Crystal	Space group	Case	Theory	Remark	¹⁷O HFC principal value A_ii (lowest in magnitude) [MHz]	Intermediate-magnitude principal value of the ¹⁷O hyperfine tensor [MHz]	Largest-magnitude principal value of the ¹⁷O hyperfine tensor [MHz]	Core correction A_1c to the ¹⁷O Fermi-contact hyperfine coupling [MHz]
alpha-Al2O3	R-3c	hafnium–vacancy defect pair (Hf_{Al}–Vac_{O}), charge 0, spin 1/2, about C1 symmetry, nucleus: O with 3 Al at 1.83 to 1.96 Å and 1 Hf at 2.14 Å, 2.14 Å from the atom with the most spin	HSE06	-	-4.36	-5.42	-24.0	3.53
baddeleyite (ZrO2)	-	carbon–tantalum defect pair (C_{O}–Ta_{Zr}), charge 0, spin 1/2, on the O site with 4 Zr at a mean 2.21 Å, about C1 symmetry, nucleus: O with 3 Zr at 2.15 to 2.28 Å and 1 Ta at 2.21 Å, 2.54 Å from the atom with the most spin	HSE06	this charge is never the stable one	-13.2	-13.7	-41.5	7.25
monoclinic HfO2	P2_1/c	barium–fluorine defect pair (Ba_{Hf}–F_{O}), charge 0, spin 1/2, on the O site with 3 Hf at a mean 2.08 Å, about C1 symmetry, nucleus: O with 1 O at 2.04 Å and 4 Hf at 2.13 to 2.76 Å, with the most spin	HSE06	this charge is never the stable one	1.58	3.21	-257	74.4